{"compound": "Si on C's site near the interface of nitrided SiO2 on the polar faces of 4H-SiC", "system": "3.8 Å into the 4H-SiC from interface 1, the Si face, (0001), of 4H-SiC against nitrided SiO2, at a site bonded to 4 Si", "method": "HISS", "remark": "one site in one model; the same calculation in HSE06 missed its lab check", "+1/0 CTL referenced to the 4H-SiC VBM [eV]": 0.42}